## cesium silver arsenide Cs₂AgAs (Cmcm, #63), +4.5% biaxial (001) strain at constant perpendicular cell length
PBEsol results
remark: doubtful
average ε∞: 7.049
polarization-averaged long-wavelength refractive index: 2.655

## calcium palladium oxide CaPdO₃ (Cmcm, #63)
r2SCAN results
remark: doubtful
average ε∞: 8.132
polarization-averaged long-wavelength refractive index: 2.852

## magnesium cadmium zinc oxide Mg₂CdZnO₄ (I4̄2m, #121), +2.4% biaxial (001) strain at constant perpendicular cell length
PBEsol results
remark: doubtful
average ε∞: 4.296
polarization-averaged long-wavelength refractive index: 2.073

## LiHg₂BSe₄ (I4̄, #82), under biaxial strain of -1.5% in the (001) plane
r2SCAN results
remark: doubtful
average ε∞: 8.299
polarization-averaged long-wavelength refractive index: 2.881

## CuScCl4 (I-4)
HLE16 results
average ε∞: 2.932
polarization-averaged long-wavelength refractive index: 1.712
signed birefringence (nε − nω): 0.098

## lead cadmium zinc selenide PbCd₃Zn₂Se₆ (Cm, #8)
r2SCAN results
average ε∞: 7.076
polarization-averaged long-wavelength refractive index: 2.660

## Li₂ZnSnS₂Se₂ (C2, #5)
PBEsol results
average ε∞: 5.964
polarization-averaged long-wavelength refractive index: 2.442

## potassium silver chloride K₃AgCl₄ (Cmmm, #65), lattice parameters set to K₃NaCl₄ values
LDA results
average ε∞: 2.830
polarization-averaged long-wavelength refractive index: 1.682